DFT results

low-density a-InGaZnO4 model with ρ = 5.24 g·cm⁻³, O atom (bonded to 1 In, 1 Ga and 1 Zn; 3.97 Å from the defect) at an O vacancy (charge +2; the missing O was bonded to 1 In, 1 Ga and 1 Zn; nearest metals In at 2.2 Å, Zn at 2.7 Å, Ga at 2.8 Å, Zn at 3.0 Å and Zn at 3.2 Å) by DFT (r2SCAN) (remark: not checked against measurements; a learned potential made the glass; without the cell's charged background, about 0.2 eV higher per unit of positive charge; with the core hole its sign may differ) → initial-state contribution to the O 1s binding energy shift from the average over O atoms in the defect-free film -0.08 eV, initial-state O 1s core-level binding energy shift relative to the same atom in the defect-free structure 0.03 eV